First-principles data

formula	functional	remark	result
SrAgP(0001) (P6$_{3}$/mmc)/ZnGeO$_{3}$(0001) (R$\bar{3}$) interface	r2SCAN+rVV10 with HSE06 band edges	-	barrier height for holes going from SrAgP to ZnGeO$_{3}$ 4.69 eV; barrier height for electrons going from ZnGeO$_{3}$ to SrAgP 1.17 eV
R-3m B13C2(01-12) on Pnma CaZrO3(001)	r2SCAN+rVV10 with HSE06 band edges	this method failed a lab check: a barrier's change between two metals on one substrate	electron injection barrier 1.92 eV; hole injection barrier 3.72 eV
Fm-3m Ag(100) on Fm-3m SrF2(111), fit 2	r2SCAN+rVV10	-	shortest interatomic distance across the interface 2.52 Å; interface dipole (ID) 0.751 eV
CsPbCl$_{3}$(100) (Pm$\bar{3}$m)/Ar(100) (Fm$\bar{3}$m) interface	r2SCAN+rVV10 with HSE06 band edges	-	barrier height for holes going from CsPbCl$_{3}$ to Ar 6.00 eV; barrier height for electrons going from Ar to CsPbCl$_{3}$ -2.86 eV
ZnS(100) (F$\bar{4}$3m)/Sr$_{4}$P$_{2}$O(001) (I4/mmm) interface	r2SCAN+rVV10 with HSE06 band edges	-	barrier height for holes going from ZnS to Sr$_{4}$P$_{2}$O -1.22 eV; barrier height for electrons going from Sr$_{4}$P$_{2}$O to ZnS 0.278 eV
NiSi(001) (Pnma) on top of SrZrO$_{3}$(100) (Pm$\bar{3}$m)	r2SCAN+rVV10	-	shortest interatomic distance across the interface 1.73 Å; interface dipole (ID) 2.10 eV
Cmcm YGe(111) on Pmn21 Te2SO7(010)	r2SCAN+rVV10	this method failed a lab check: work of separation	work of interfacial separation 0.857 J/m^2
LaN(100) (Fm$\bar{3}$m) on top of SrTiO$_{3}$(110) (Pm$\bar{3}$m), coincidence cell 2	r2SCAN+rVV10	-	work of interfacial separation 0.761 J/m^2; shortest interatomic distance across the interface 2.49 Å; interface dipole (ID) -0.971 eV
CaSc$_{2}$O$_{4}$(001) (Pnma) on top of GaN(110) (F$\bar{4}$3m)	r2SCAN+rVV10	-	work of interfacial separation 1.63 J/m^2; shortest interatomic distance across the interface 1.98 Å; interface dipole (ID) -1.04 eV
Xe(100) (Fm$\bar{3}$m)/SiB$_{3}$(010) (Imma) interface, coincidence cell 4	r2SCAN+rVV10 with HSE06 band edges	-	barrier height for holes going from Xe to SiB$_{3}$ -2.07 eV; barrier height for electrons going from SiB$_{3}$ to Xe 2.71 eV
GaSb–InSb$_{0.375}$P$_{0.625}$ heterointerface, coherently strained to (110)-oriented GaSb	HSE06 + SOC	-	barrier height for electrons going from GaSb to InSb0.375P0.625 -0.488 eV; barrier height for holes going from GaSb to InSb0.375P0.625 0.427 eV; calculated band gap E$_{g}$ of GaSb 0.593 eV; calculated band gap E$_{g}$ of InSb0.375P0.625 0.532 eV
Al(111) (Fm$\bar{3}$m) on top of Cu$_{2}$HgSiS$_{4}$(010) (Pmn2$_{1}$)	r2SCAN+rVV10 with HSE06 band edges	this method failed a lab check: a barrier's change between two metals on one substrate	electron injection barrier 0.194 eV; hole injection barrier 1.45 eV